First-principles data

We ran HSE on triclinic C12H11N3OS (P-1, no. 2) and found that its calculated band gap is 3.20 eV.